## HfO2:(Sr,Ta) in the polar Pca2₁ phase, on 3.12% and 6.25% of cation sites respectively, σ = 0, single SQS configuration, Hf29Ta2SrO64
r²SCAN+rVV10 results
CN_eff(Ta): 6.7
average bond length l_av of Ta: 2.049 Å
CN_eff(Hf): 6.7
average bond length l_av of Hf: 2.131 Å
CN_eff(Sr): 6.9
average bond length l_av of Sr: 2.376 Å

## HfO2:(Ba,Ta) in the polar Pca2₁ phase, on 3.12% and 6.25% of cation sites respectively, σ = 0, single SQS configuration, Hf29Ta2BaO64
r²SCAN+rVV10 results
CN_eff(Ta): 6.7
average bond length l_av of Ta: 2.050 Å
CN_eff(Hf): 6.7
average bond length l_av of Hf: 2.132 Å
CN_eff(Ba): 7.0
average bond length l_av of Ba: 2.482 Å